According to DFT-PBEsol, Sb substituting for Te in Cd4Se3Te [P4/mmm] (1 in 4) has a density of states within about 0.4 eV of the Fermi energy of 0.330 states/eV per atom. According to PBE+D3(BJ), monoclinic ReWSe₄ [Cm, #8] has a length of lattice vector a of 13.01 angstrom, a b-axis lattice constant of 3.234 angstrom, a lattice parameter c of 5.687 angstrom, a density ρ of 9.637 g/cm³, a mean nearest-neighbour (NN) spacing of 2.514 angstrom and an angle β between the conventional lattice vectors a and c of 98.87 degrees. At the DFT (r2SCAN) level, monoclinic Sn₃Si₂GeO₁₂ [P2, #3] shows a volume of 14.0 Å³/atom. At the BLYP level, germanium-I shows a calculated HOMO-LUMO energy gap ΔEHL of 0.000 eV. At the PET-MAD-S 1.6 (machine-learned potential) level, an Al_Si center (next to 2 Ge and 2 Si) in tetragonal ordered Si₀.₅Ge₀.₅ [I4̄m2, #119] (substitution level 1/15) shows a substitution energy of 0.24 eV. At the DFT-PBEsol level, In3GaSc2N6 [Cm] shows an electron band mass of 0.28 m_0. At the DFT-PBE level, the (112̄0) facet of trigonal ordered Hg₀.₅Zn₀.₅Te [P3m1, #156] (4.5 Å slab) shows an ionization energy of 5.46 eV. According to DFT (LDA), the (111) facet of L12 PtCu₃ (8.6 Å slab) has a work function Φ of 5.38 eV. At the rev-vdW-DF2 level, ScInN2 [Pmmn] shows an electron band mass of 0.87 m_0. According to DFT-PBEsol, the (100) facet of tetragonal SnTiSr₂O₆ [I4/m, #87] (5.6 Å slab) has a γ_surf of 0.97 J m-2. According to PBE0@PBE, alpha-cristobalite silica [P4₃2₁2, #96] has a calculated largest energy gap near the Fermi level of 8.334 eV and a calculated HOMO-LUMO energy gap ΔEHL of 8.334 eV. When SiO2 (phase not stated) is measured, the band gap is 9.0 eV (300 K). According to DFT-PBEsol, TaWSi4 [Cmmm] has a density of states within about 0.4 eV of the Fermi energy of 0.255 states/eV per atom. At the DFT-PBE level, orthorhombic MoTi₃N₂ [Imm2, #44] shows a length of lattice vector a of 4.168 angstrom, a b-axis lattice constant of 4.192 angstrom, a lattice parameter c of 8.632 angstrom, a density ρ of 5.892 g/cm³, a mean nearest-neighbour (NN) spacing of 2.029 angstrom and a smallest interatomic separation of 1.988 angstrom. At the WC level, the (110) surface of rock-salt TiN [Fm-3m] (7.5 Å film) shows a work function Φ of 2.90 eV. In experiments on TiN (Fm-3m), the work function is 3.74 eV. According to DFT-PBE, trigonal Ru₃Ti₂Sc [P3̄m1, #164] has a density of states within about 0.4 eV of the Fermi energy of 0.375 states/eV per atom. According to DFT-PBE, a sheet of monoclinic HfTeS₂ [P2₁/m, #11] (1 layer thick) (remark: doubtful: it includes the strain energy of another functional's geometry) has a formation energy of -1.07 eV per atom.